First-principles data

- HfBe5 (P6/mmm, hexagonal): LDA computed energy gap 0.00 eV
- Al4N3P(11-20) slab (P3m1, trigonal), 4.9 Å film: GGA-PBEsol avg. NN distance r_NN 1.896 Å, extent of the slab's atomic coordinates along the surface normal 4.434 Å, shortest interatomic distance 1.794 Å
- Ag3Li (I4/mmm, tetragonal), Ni_Ag center (site 1 of 2), 16.7% Ni: GGA-PBEsol density of states N(E) averaged over approximately E_F ± 0.4 eV 0.370 states/eV per atom
- ordered Mg0.5Zn0.5O(11-20) slab (R-3m, rhombohedral), 9.0 Å film: PW91 ionization potential (IP) 4.54 eV
- rock-salt AlAs (Fm-3m): GGA-PBEsol density of states N(E) averaged over approximately E_F ± 0.4 eV 0.365 states/eV per atom
- BiSbTe3 (R3m): MACE-MPA-0+D3(BJ) (machine-learned potential) V/N 32.7 Å3/atom
- PdTeS (Pca2_1, orthorhombic): HSEsol computed energy gap 0.00 eV
- 3R-calcium disilicide (R-3m, rhombohedral), Sb_Si center, under -1.2% of biaxial strain in the (0001) plane, 12.5% Sb: PBE+D3 density of states N(E) averaged over approximately E_F ± 0.4 eV 0.323 states/eV per atom
- GeSSe (P3m1, trigonal), ultrathin sheet, 3 layers: r²SCAN (remark: doubtful) ionization potential (IP) 6.33 eV
- Pd2ZrSrSb2 (R3m, rhombohedral), neutral Zr_Sb center (3-fold site), 24-atom cell, from the pure elements: PET-OMat-S (machine-learned potential) E_form 3.50 eV
- WTaTiN3 (P3m1, trigonal): SCAN density of states N(E) averaged over approximately E_F ± 0.4 eV 0.253 states/eV per atom
- AlGaInAs3(010) slab (Imm2, orthorhombic), 10.4 Å film: PBE0@PBE E_vac − E_CBM 3.61 eV
- lithium metal (Li) (Im-3m, cubic), (110)-oriented surface, 14.6 Å film: BLYP density of states N(E) averaged over approximately E_F ± 0.2 eV 0.506 states/eV per atom
- ZnCd3P8 (C222): PBE+D3 (remark: doubtful) harmonic mean of the directional hole effective masses 0.566 m₀
- PbSiGe2 (P-4m2, tetragonal): GGA-PBEsol a-axis length 4.153 Å, unit cell dimension c 5.999 Å
- GeSi2 (P3m1), As substituting for Si (next to 4 Si), 1 in 16: HSE06 computed max. energy gap near E_F 0.472 eV, computed gap between the highest occupied and lowest unoccupied levels 0.000 eV
- manganese(II) sulfide (MnS) (R-3m, rhombohedral): GGA-PBEsol a-axis length 3.576 Å, unit cell dimension c 8.660 Å
- L12 PdNi3(111) slab (Pm-3m, cubic), 4.2 Å film: MEAM (force field) surface energy σ 1.51 J/m²
- Heusler SnAg2Li(110) slab, 4.6 Å film: GGA-PBEsol density of states N(E) averaged over approximately E_F ± 0.2 eV 0.340 states/eV per atom
- ordered Hf0.75Ti0.25O2 (I-42m, tetragonal): GGA-PBEsol highest Γ-point phonon frequency of the simulation cell 737.5 cm-1
- Fe2BaPAs(100) slab (I4mm, tetragonal), 3.9 Å film: RPBE (remark: doubtful) E_vac − E_CBM 3.88 eV
- InSc2YN4 (I4/mmm, tetragonal): GGA-PBEsol (remark: doubtful) mean electronic dielectric constant ε_∞ 10.41, directionally averaged long-wavelength refractive index 3.227
- W2Si3Ge (Amm2): r²SCAN enthalpy of formation -0.18 eV per atom
- MoNbN2 (P-6m2, hexagonal): GGA-PBEsol a-axis length 2.930 Å, unit cell dimension c 5.441 Å, calculated density 8.900 g/cm3, avg. NN distance r_NN 2.162 Å, shortest interatomic distance 2.154 Å